Within PBE+D3, the (100) surface of SrHBr (P4/nmm) (6.3 Å film) is found to have an ionization potential of 5.40 eV.